Simulation summary

Cd4 Mg2 S3 Se3 in P3m1, under 4.5 GPa by DFT-PBEsol (remark: doubtful) → orientationally averaged electronic relative permittivity ε<sub>r</sub>,∞ 5.926, long-wavelength index of refraction (isotropic average) 2.434
NaIn2I3 in Immm, -4.5% biaxial strain in the (010) plane by DFT-PBEsol → orientationally averaged electronic relative permittivity ε<sub>r</sub>,∞ 7.349, long-wavelength index of refraction (isotropic average) 2.711